DFT results

At the PBEsol+U level, CdZnO2 [P63/mmc] shows a cell volume per atom of 15.1 Å³ per atom.

According to MACE-MPA-0 (machine-learned potential), TaLaPO [P4/nmm, no. 129] has a cell volume per atom of 18.6 Å³ per atom.

According to r²SCAN+D3(BJ), MgCu2Ga [P4/mmm] has a cell volume per atom of 13.7 Å³ per atom.

According to PET-OMat-S (machine-learned potential), CSi$_{7}$ [Pmm2, no. 25] has a cell volume per atom of 17.5 Å³ per atom.